Q: What does r2SCAN give for LaYC<sub>4</sub> (C2/m)?
A: The daylight through a 10 nm film is 85 %, the width of hyperbolic range is 0.00 eV and the mean interband ε2 from 800 to 2500 nm is 4.5.

Task: estimate the r2SCAN result for YSc<sub>2</sub>Zr<sub>3</sub>N<sub>6</sub> (C2/m).
Answer: daylight through a 10 nm film 90 %, width of hyperbolic range 0.00 eV and mean interband ε2 from 800 to 2500 nm 3.2